Simulation summary

Ti₂PtSiGe [Immm] by r2SCAN -> energy relative to the Pmc21 order -3.492 meV/atom